We ran r²SCAN-D4/SMD//B3LYP-D4 with no outer waters on the aqueous conversion of [Pb(C2H3O2)(OH)(H2O)] (roughly seesaw, singlet, ligand bound by 2 carboxyl O) to [Pb(C2H3O2)(OH)(H2O)2] (square pyramidal, singlet, ligand bound by 2 carboxyl O) (balanced by liquid water; ligand, in any protonation state: acetate) (remark: not checked against measurements) and found that its standard Gibbs energy change at 25 °C is 6.6 kJ/mol.
We ran LC-ωPBE-D3(BJ)/SMD//B3LYP-D4 with no outer waters on the aqueous conversion of [TiCl2(OH)2(H2O)2]⁻ (distorted octahedral, doublet) to [TiCl2(OH)2]⁻ (tetrahedral, doublet) (balanced by liquid water) (remark: not checked against measurements) and found that its standard Gibbs energy change at 25 °C is 4.0 kJ/mol.
We ran ωB97M-V/SMD//B3LYP-D4 with 12 explicit outer waters and a learned potential's vibrations on the aqueous conversion of [CrO3(C2H4O2)] (tetrahedral, singlet, ligand bound by 1 carboxyl O, protonated at carboxyl O) to [CrO3(C2H4O2)(H2O)] (trigonal bipyramidal, singlet, ligand bound by 1 carboxyl O, protonated at carboxyl O) (balanced by liquid water; ligand, in any protonation state: acetate) (remark: not checked against measurements; unsure by about 10 kJ/mol; a species may have a lower form) and found that its standard Gibbs energy change at 25 °C is 15.0 kJ/mol.
When the aqueous conversion of [ZnI2(H2O)2] (tetrahedral, singlet) to [ZnI2(H2O)3] (trigonal bipyramidal, singlet) (balanced by liquid water) is calculated with r²SCAN-D4/SMD//B3LYP-D4 with no outer waters (remark: not checked against measurements), the standard Gibbs energy change at 25 °C is 6.6 kJ/mol.
When the aqueous conversion of [Zr(C4H3O6)(OH)2(H2O)2]⁻ (capped trigonal prismatic, singlet, ligand bound by 1 alcohol O, 1 alcohol OH and 1 carboxyl O, protonated at coordinated alcohol O) to [Zr(C4H4O6)(OH)3(H2O)2]⁻ (octahedral, singlet, ligand bound by 1 carboxyl O, protonated at alcohol O ×2) (balanced by liquid water; ligand, in any protonation state: L-tartrate) is calculated with ωB97M-V/SMD//B3LYP-D4 with 12 explicit outer waters and a learned potential's vibrations (remark: not checked against measurements; unsure by about 10 kJ/mol), the standard Gibbs energy change at 25 °C is 36.0 kJ/mol.
When the aqueous conversion of [CeO(C2H5NO2)(H2O)5]²⁺ (pentagonal bipyramidal, singlet, ligand bound by 1 carboxyl O, protonated at amine N) to [Ce(C2H5NO2)(OH)2(H2O)4]²⁺ (dodecahedral, singlet, ligand bound by 2 carboxyl O, protonated at amine N) (balanced by liquid water; ligand, in any protonation state: glycinate) is calculated with LC-ωPBE-D3(BJ)/SMD//B3LYP-D4 with no outer waters (remark: not checked against measurements), the standard Gibbs energy change at 25 °C is 29.5 kJ/mol.
We ran PBE0-D3(BJ)/SMD//B3LYP-D4 with no outer waters on the aqueous conversion of [La(HO2)2(OH)(H2O)3] (roughly dodecahedral, singlet, ligand bound by 2 O and 2 OH, protonated at coordinated O ×2) to [La(HO2)2(OH)(H2O)4] (dodecahedral, singlet, ligand bound by 2 O and 1 OH, protonated at O and coordinated O) (balanced by liquid water; ligand, in any protonation state: peroxide) (remark: not checked against measurements) and found that its standard Gibbs energy change at 25 °C is 20.5 kJ/mol.
When the aqueous conversion of [Ce(C10H12N2O8)(OH)]²⁻ (roughly pentagonal bipyramidal, doublet, ligand bound by 2 amine N and 4 carboxyl O) to [Ce(C10H12N2O8)(OH)(H2O)]²⁻ (dodecahedral, doublet, ligand bound by 2 amine N and 4 carboxyl O) (balanced by liquid water; ligand, in any protonation state: ethylenediaminetetraacetate) is calculated with LC-ωPBE-D3(BJ)/SMD//B3LYP-D4 with no outer waters (remark: not checked against measurements), the standard Gibbs energy change at 25 °C is 15.2 kJ/mol.
When the aqueous conversion of [Y(C6H4O7)(H2O)5]⁻ (dodecahedral, singlet, ligand bound by 1 alcohol O and 2 carboxyl O) to [Y(C6H5O7)(OH)(H2O)4]⁻ (dodecahedral, singlet, ligand bound by 1 alcohol OH and 2 carboxyl O, protonated at coordinated alcohol O) (balanced by liquid water; ligand, in any protonation state: citrate) is calculated with LC-ωPBE-D3(BJ)/SMD//B3LYP-D4 with no outer waters (remark: not checked against measurements), the standard Gibbs energy change at 25 °C is -2.2 kJ/mol.
When the aqueous conversion of [Ni(C6H18N4)(H2O)2]²⁺ (octahedral, triplet, ligand bound by 4 amine N) to [Ni(C6H18N4)]²⁺ (square planar, singlet, ligand bound by 4 amine N) (balanced by liquid water; ligand, in any protonation state: triethylenetetramine) is calculated with LC-ωPBE-D3(BJ)/SMD//B3LYP-D4 with no outer waters (remark: not checked against measurements), the standard Gibbs energy change at 25 °C is -4.5 kJ/mol.